First-principles data

Task: estimate the RPBE//rev-vdW-DF2 result for the dissociation step Al(CH3)3(ad) → Al(CH3)2(ad) + CH3(ad) on Al/Rh-terminated RhAl(110) precovered with 15.8 × 10¹⁴ Rh atoms/cm² (1.01 nm² cell) (remark: only an estimate, as no saddle converged; the clean surface's value is doubtful; further bonds break past the saddle).
Answer: transition-state destabilisation relative to the clean surface, both energies referenced to the gas (positive = less stable) -0.80 eV

Q: What does ωB97X-D3(BJ) give for gaseous CrO2(NMe2)2⁺ (doublet, cation of: bis(dimethylamido)dioxochromium)?
A: The ZPE correction is 4.639 eV.

Q: What does hybrid DFT (HSE06) give for one N atom replacing one O atom in amorphous Ga-Zn oxide (Ga:Zn atomic ratio 1:2) (at an O site originally bonded to Ga at 1.85 Å, Zn at 2.01 Å, Zn at 2.01 Å, Zn at 2.10 Å) (remark: a learned potential made the glass; not checked against measurements, and a related check on crystals missed; the RPA puts such levels lower in energy; one site in one model; may include the glass's own relaxation)?
A: The (-/+) defect level below the bottom of the conduction band is 1.60 eV.

Q: What does r2SCAN+rVV10 give for the reaction Cu* + ZrCl4(g) → [1 Zr in Cu's place, with 3 Cl adsorbed]* + CuCl(g) at a top Cu atom (originally bonded to 1 O) on (111)-oriented Cu2O with a clean surface (1.24 nm² cell) (remark: not checked against measurements; a state may be metastable)?
A: The ΔE of the conversion reaction is -1.41 eV.

Q: What does hybrid DFT (HSE06) give for Mg on Hf's site next to Si on Hf's site in HfZrO4 (Pc) (polar orthorhombic phase, Hf and Zr in alternate (001) planes, charge -1, spin 1/2, about C1 symmetry, nucleus: Si with 4 O at 1.60 to 1.69 Å and 1 Zr at 2.94 Å, part of the defect, 3.24 Å from the atom with the most spin) (remark: this charge is never the stable one; the isotropic part lacks core polarization)?
A: The ²⁹Si Fermi contact term is 1.93 MHz and the anisotropic ²⁹Si hyperfine constant b (A∥ = a + 2b) is -0.39 MHz.

Task: estimate the RPBE-D3//r2SCAN+rVV10 result for SiH2(NHtBu)2 adsorbed on hydroxylated rutile SnO2(110), with 4.7 terminal OH and 4.7 bridging OH per nm² (coverage 0.58 per nm², reacted: its Si on 1 O, rearranged, and in the adsorbate 1 Si-H bond opened and 1 N-H bond formed, and in the surface 1 O-H bond opened and 1 O-H bond formed) (remark: not checked against measurements; electrons probably enter the slab's conduction band, so it's sensitive to the cell and method; depends on the slab's thickness; other products may be lower).
Answer: adsorption energy with surface reaction, referenced to the gas-phase molecule (exothermic negative) -2.49 eV

Q: What does DD-PBE0 + transition-state theory with r2SCAN prefactors give for O interstitial in amorphous In-Ga-Zn-O (In:Ga:Zn = 4:1:1) (mean over sites) (remark: a learned potential made the glass; not checked against measurements; it may sooner change its charge at most sites; a lower hop is often missed)?
A: The log₁₀ of the minimum-barrier O–O bond-hopping rate to another pair of O (per s), charge 0, at 100 °C is -5.9, the log₁₀ of the minimum-barrier O–O bond-hopping rate to another pair of O (per s), charge 0, at 250 °C is -0.5 and the log₁₀ of the minimum-barrier O–O bond-hopping rate to another pair of O (per s), charge 0, at 400 °C is 2.6.

Q: What does DFT (r2SCAN) give for an In atom (bonded to 4 O; 2.02 Å from the defect) at an O vacancy (charge 0; the missing O was bonded to 3 In; nearest metals In at 1.9 Å, In at 2.0 Å, In at 2.3 Å, In at 2.5 Å and In at 3.4 Å) in In2O3 with an amorphous structure (remark: such values missed their lab check, which had only other elements; a learned potential made the glass; it may ionize in a larger cell; includes a lasting rearrangement of the glass)?
A: The C_Q (e²qQ/h) of ¹¹⁵In is -178 MHz and the electric-field-gradient (EFG) asymmetry η is 0.48.